beta-quartz SiO$_2$ was studied in SevenNet-0 (machine-learned potential), where its total energy with respect to the Fd-3m structure equals -0.26 meV atom⁻¹.
Within LDA (VWN), cubic In$_3$S$_4$ (space group P-43m, no. 215) (remark: doubtful: it includes the strain energy of another functional's geometry) is found to have a total energy with respect to the Fd-3m structure of 90.85 meV atom⁻¹.
tetragonal TaNaO$_3$ (space group P4/mbm, no. 127) was studied in MACE-MPA-0+D3(BJ) (machine-learned potential), where its total energy with respect to the Fd-3m structure equals -114.7 meV atom⁻¹.